Calculated properties

1. C7H9N3O2 (space group P-1): HSE06 computed smallest direct gap 3.63 eV, computed electronic band gap E_g with SOC included 3.63 eV